Simulation summary

A substitutional sulfur impurity at the phosphorus site (site 2 of 4) in ordered Ga0.2Al0.8P0.8As0.2 [Cm, No. 8] (1 of 12 replaced) was studied in PET-OMAD-S (machine-learned potential), where its substitution energy equals -0.66 eV.
A (0001)-oriented surface of hexagonal diamond (carbon) (14.6 Å film with H-terminated surfaces) was studied in LAK, where its ionization potential equals 3.24 eV.
Ga2InSc3N6 [C2/m, No. 12] was studied in DFT-PBEsol, where its mean distance from In to its 6 nearest neighbours equals 2.265 Å and its mean distance from Ga to its 6 nearest neighbours equals 2.178 Å.
Within PBE+D3(BJ), Ge3Si2C3 [P3m1, No. 156] is found to have a density of states within about 0.4 eV of the Fermi level of 0.109 states/eV per atom.